First-principles data

In8Se in I4/mmm, (110) surface plane, film thickness 16.0 Å | DFT-PBEsol | vacuum work function 3.8 eV
IrCo4 in I4/mmm, neutral interstitial hydrogen (H_i), 25 atoms/cell | DFT-PBEsol | max. displacement of host atoms 0.082 Å
TaReSi in P-62m, (10-10) surface plane, film thickness 11.8 Å | DFT-PBEsol | surface energy per unit area 2.8 J m⁻²
ZrPt2Se4Te2 in Cm | r²SCAN+rVV10+SOC | D(E) averaged from about 0.2 eV below to about 0.2 eV above E_F 0.158 states/eV per atom